{"compound": "Cu2AuSiS4", "space_group": "I-42m, #121", "method": "PBEsol", "formation energy per atom [eV per atom]": -0.37}
{"compound": "Co4Al3Ge", "space_group": "Pmmm", "system": "Rh substituting for Co (next to 8 Al), 1 in 16", "method": "PBEsol", "density of electronic states g(E) within roughly 0.4 eV on either side of the Fermi level [states/eV per atom]": 0.521, "degree of spin polarisation around EF [%]": 23.23, "M_tot per cell [μ_B]": 5.453, "largest on-site spin moment [μ_B]": 0.485}
{"compound": "Zn3Mg2SSe4(010) slab", "space_group": "Imm2, #44", "system": "8.1 Å film", "method": "r2SCAN+D3(BJ)", "remark": "doubtful: it includes the strain energy of another functional's geometry", "specific surface energy [J/m^2]": 0.62}
{"compound": "α-Li2O", "system": "lithium-site manganese, 1 in 32", "method": "r²SCAN", "lattice parameter along the a axis [Å]": 4.611, "mean dopant-site bond length (CN = 4) [Å]": 2.087, "ΔV/V (per-atom volumes) [%]": 2.534}
{"compound": "CsCl-type ZnSc(110) slab", "system": "14.0 Å film", "method": "r2SCAN+rVV10", "density of electronic states g(E) within roughly 0.2 eV on either side of the Fermi level [states/eV per atom]": 0.966}
{"compound": "SnTi4C2P(11-20) slab", "space_group": "P-6m2, #187", "system": "6.3 Å film", "method": "PET-OMat-S (machine-learned potential)", "specific surface energy [J/m^2]": 2.10}
{"compound": "IrTaGe", "space_group": "F-43m, #216", "system": "iridium-site ruthenium, 1 in 8", "method": "revTPSS", "remark": "doubtful: it includes the strain energy of another functional's geometry", "substitutional energy [eV]": 1.29}
{"compound": "CdMgSeTe", "space_group": "R3m, #160", "method": "r²SCAN", "incompressibility [GPa]": 44}
{"compound": "Al4In4As5PSb2", "space_group": "P1, #1", "method": "PBEsol", "volume per atom [A^3/atom]": 26.4}
{"compound": "CdPb2S2Se", "space_group": "P1, #1", "method": "r²SCAN", "average electron effective mass [m_0]": 0.26}
{"compound": "ZrPd14Au", "space_group": "P4/mmm", "system": "neutral Pd vacancy (site 3 of 5), 32-atom cell, from the pure elements", "method": "r²SCAN", "formation energy [eV]": 1.54}
{"compound": "InAl3Cu2Ag", "space_group": "Amm2, #38", "method": "r²SCAN", "volume per atom [A^3/atom]": 15.9}
{"compound": "AgGdSi(10-10) slab", "space_group": "P-62m, #189", "system": "12.1 Å film", "method": "r²SCAN", "density of electronic states g(E) within roughly 0.2 eV on either side of the Fermi level [states/eV per atom]": 0.253, "degree of spin polarisation around EF [%]": 47.71, "largest on-site spin moment [μ_B]": 7.118}
{"compound": "Cd3HgZnS5", "space_group": "R3m", "method": "PBEsol", "average electron effective mass [m_0]": 0.08}
{"compound": "Sn3Ge4C", "space_group": "P3m1, #156", "method": "HSE06", "calculated electronic band gap [eV]": 0.00}
{"compound": "SnRuVTi(110) slab", "space_group": "F-43m, #216", "system": "4.4 Å film", "method": "vdW-DF-cx", "net magnetic moment μ [Bohr magnetons per atom]": 0.74}